Calculated properties

| Compound | Space group | Theory | Remark | Mixing energy relative to LiCrF4 and NaCrF4 in the P2/m structure [meV/atom] |
|---|---|---|---|---|
| NaLiCr2F8 | Immm | r²SCAN | doubtful: it includes the strain energy of another functional's geometry | 10.11 |